Simulation summary

## BaSr₄Fe₅O₁₅ (space group #123), 300 K
r2SCAN+U results
remark: metallic, and in good metals electrons carry most of the heat; the lattice part leaves out scattering by electrons, so may be too high
κL ∥ a (within one 100 nm grain): 5.0 W m⁻¹ K⁻¹
lattice contribution to the thermal conductivity along b within one grain of size 100 nm: 5.0 W m⁻¹ K⁻¹
intragranular κ_lat along the c axis (grain size 100 nm): 3.1 W m⁻¹ K⁻¹

## La₄O₄Se₃ (space group #38), 300 K
r2SCAN results
κL ∥ a (within one 100 nm grain): 3.4 W m⁻¹ K⁻¹
lattice contribution to the thermal conductivity along b within one grain of size 100 nm: 4.5 W m⁻¹ K⁻¹
intragranular κ_lat along the c axis (grain size 100 nm): 1.6 W m⁻¹ K⁻¹

## BaCa4Te5 (space group C2/m), at 300 K
r2SCAN+rVV10 results
κL ∥ a (within one 100 nm grain): 2.4 W m⁻¹ K⁻¹
lattice contribution to the thermal conductivity along b within one grain of size 100 nm: 2.8 W m⁻¹ K⁻¹
intragranular κ_lat along the c axis (grain size 100 nm): 2.4 W m⁻¹ K⁻¹

## Ca2SnS4 (space group Pnma), at 300 K
r2SCAN+rVV10 results
κL ∥ a (within one 100 nm grain): 1.5 W m⁻¹ K⁻¹
lattice contribution to the thermal conductivity along b within one grain of size 100 nm: 2.5 W m⁻¹ K⁻¹
intragranular κ_lat along the c axis (grain size 100 nm): 2.6 W m⁻¹ K⁻¹

## low albite (NaAlSi₃O₈), 300 K
r2SCAN results
κL ∥ a (within one 100 nm grain): 2.0 W m⁻¹ K⁻¹
lattice contribution to the thermal conductivity along b within one grain of size 100 nm: 1.9 W m⁻¹ K⁻¹
intragranular κ_lat along the c axis (grain size 100 nm): 1.7 W m⁻¹ K⁻¹

## MgMn₃Se₄ (space group #31), 300 K
r2SCAN+rVV10 results
κL ∥ a (within one 100 nm grain): 3.8 W m⁻¹ K⁻¹
lattice contribution to the thermal conductivity along b within one grain of size 100 nm: 3.6 W m⁻¹ K⁻¹
intragranular κ_lat along the c axis (grain size 100 nm): 4.0 W m⁻¹ K⁻¹

## YAuO₃ (space group #11), 600 K
r2SCAN results
κL ∥ a (within one 100 nm grain): 3.4 W m⁻¹ K⁻¹
lattice contribution to the thermal conductivity along b within one grain of size 100 nm: 7.2 W m⁻¹ K⁻¹
intragranular κ_lat along the c axis (grain size 100 nm): 4.9 W m⁻¹ K⁻¹

## stannite Cu₂ZnSiS₄, 600 K
r2SCAN results
κL ∥ a (within one 100 nm grain): 2.0 W m⁻¹ K⁻¹
lattice contribution to the thermal conductivity along b within one grain of size 100 nm: 2.0 W m⁻¹ K⁻¹
intragranular κ_lat along the c axis (grain size 100 nm): 1.7 W m⁻¹ K⁻¹

## Mn₂VO₃(PO₄) (space group #8), 300 K
r2SCAN+U results
κL ∥ a (within one 100 nm grain): 2.0 W m⁻¹ K⁻¹
lattice contribution to the thermal conductivity along b within one grain of size 100 nm: 2.1 W m⁻¹ K⁻¹
intragranular κ_lat along the c axis (grain size 100 nm): 2.4 W m⁻¹ K⁻¹

## RbLiCe₂S₄ (space group #63), 600 K
r2SCAN+rVV10 results
κL ∥ a (within one 100 nm grain): 1.4 W m⁻¹ K⁻¹
lattice contribution to the thermal conductivity along b within one grain of size 100 nm: 0.77 W m⁻¹ K⁻¹
intragranular κ_lat along the c axis (grain size 100 nm): 0.84 W m⁻¹ K⁻¹

## YBi₂O₄Cl (space group #123), 600 K
r2SCAN results
κL ∥ a (within one 100 nm grain): 4.2 W m⁻¹ K⁻¹
lattice contribution to the thermal conductivity along b within one grain of size 100 nm: 4.2 W m⁻¹ K⁻¹
intragranular κ_lat along the c axis (grain size 100 nm): 0.62 W m⁻¹ K⁻¹

## MgMn₂O₄ (space group #141), 600 K
r2SCAN+U results
κL ∥ a (within one 100 nm grain): 7.9 W m⁻¹ K⁻¹
lattice contribution to the thermal conductivity along b within one grain of size 100 nm: 7.9 W m⁻¹ K⁻¹
intragranular κ_lat along the c axis (grain size 100 nm): 3.7 W m⁻¹ K⁻¹

## Pa₆NpN₁₂ (space group #148), 600 K
r2SCAN results
κL ∥ a (within one 100 nm grain): 3.3 W m⁻¹ K⁻¹
lattice contribution to the thermal conductivity along b within one grain of size 100 nm: 3.3 W m⁻¹ K⁻¹
intragranular κ_lat along the c axis (grain size 100 nm): 3.6 W m⁻¹ K⁻¹

## SrMg₂Sb₂ (space group #164), 300 K
r2SCAN+rVV10 results
κL ∥ a (within one 100 nm grain): 5.3 W m⁻¹ K⁻¹
lattice contribution to the thermal conductivity along b within one grain of size 100 nm: 5.3 W m⁻¹ K⁻¹
intragranular κ_lat along the c axis (grain size 100 nm): 5.0 W m⁻¹ K⁻¹

## Sr₃N₂ (space group #148), 300 K
r2SCAN results
κL ∥ a (within one 100 nm grain): 2.7 W m⁻¹ K⁻¹
lattice contribution to the thermal conductivity along b within one grain of size 100 nm: 2.7 W m⁻¹ K⁻¹
intragranular κ_lat along the c axis (grain size 100 nm): 1.5 W m⁻¹ K⁻¹

## Li₂BeF₄ (space group #148), 600 K
r2SCAN results
κL ∥ a (within one 100 nm grain): 1.8 W m⁻¹ K⁻¹
lattice contribution to the thermal conductivity along b within one grain of size 100 nm: 1.8 W m⁻¹ K⁻¹
intragranular κ_lat along the c axis (grain size 100 nm): 2.2 W m⁻¹ K⁻¹

## Ni2Te3O8 (space group C2/c), at 600 K
r2SCAN+U results
κL ∥ a (within one 100 nm grain): 1.8 W m⁻¹ K⁻¹
lattice contribution to the thermal conductivity along b within one grain of size 100 nm: 1.5 W m⁻¹ K⁻¹
intragranular κ_lat along the c axis (grain size 100 nm): 2.0 W m⁻¹ K⁻¹

## Hf₂TiNi₂Rh₂As₄ (space group #6), 600 K
r2SCAN results
remark: metallic, and in good metals electrons carry most of the heat; the lattice part leaves out scattering by electrons, so may be too high
κL ∥ a (within one 100 nm grain): 1.2 W m⁻¹ K⁻¹
lattice contribution to the thermal conductivity along b within one grain of size 100 nm: 1.8 W m⁻¹ K⁻¹
intragranular κ_lat along the c axis (grain size 100 nm): 1.6 W m⁻¹ K⁻¹

## CaBi2Ta2O9 (space group Cmc21), at 300 K
r2SCAN results
κL ∥ a (within one 100 nm grain): 0.83 W m⁻¹ K⁻¹
lattice contribution to the thermal conductivity along b within one grain of size 100 nm: 1.8 W m⁻¹ K⁻¹
intragranular κ_lat along the c axis (grain size 100 nm): 1.8 W m⁻¹ K⁻¹

## BaGaAsO (space group #186), 300 K
r2SCAN results
κL ∥ a (within one 100 nm grain): 5.2 W m⁻¹ K⁻¹
lattice contribution to the thermal conductivity along b within one grain of size 100 nm: 5.2 W m⁻¹ K⁻¹
intragranular κ_lat along the c axis (grain size 100 nm): 2.2 W m⁻¹ K⁻¹

## Sr₃(BO₃)P (space group #194), 600 K
r2SCAN results
κL ∥ a (within one 100 nm grain): 1.4 W m⁻¹ K⁻¹
lattice contribution to the thermal conductivity along b within one grain of size 100 nm: 1.4 W m⁻¹ K⁻¹
intragranular κ_lat along the c axis (grain size 100 nm): 1.1 W m⁻¹ K⁻¹

## TlRaIO₆ (space group #149), 300 K
r2SCAN results
κL ∥ a (within one 100 nm grain): 1.6 W m⁻¹ K⁻¹
lattice contribution to the thermal conductivity along b within one grain of size 100 nm: 1.6 W m⁻¹ K⁻¹
intragranular κ_lat along the c axis (grain size 100 nm): 1.2 W m⁻¹ K⁻¹

## SrCu(TeO3)2 (space group C2/c), at 600 K
r2SCAN results
κL ∥ a (within one 100 nm grain): 0.88 W m⁻¹ K⁻¹
lattice contribution to the thermal conductivity along b within one grain of size 100 nm: 1.6 W m⁻¹ K⁻¹
intragranular κ_lat along the c axis (grain size 100 nm): 1.2 W m⁻¹ K⁻¹

## YbCuW₂O₈ (space group #13), 600 K
r2SCAN results
κL ∥ a (within one 100 nm grain): 1.6 W m⁻¹ K⁻¹
lattice contribution to the thermal conductivity along b within one grain of size 100 nm: 0.72 W m⁻¹ K⁻¹
intragranular κ_lat along the c axis (grain size 100 nm): 1.2 W m⁻¹ K⁻¹